Formula & Symmetry & System & Method & Lattice constant a [Å] & Lattice constant c [Å] & Density [g/cm³] & Mean distance to the nearest neighbour [Å] & Mean distance from the Ga site to its first shell of neighbours [Å] \\
\hline
Ga$_4$NPSb$_2$ & R3m, #160 & under 1 GPa & PBEsol & 3.906 & 39.11 & 5.468 & 2.298 & 2.410 \\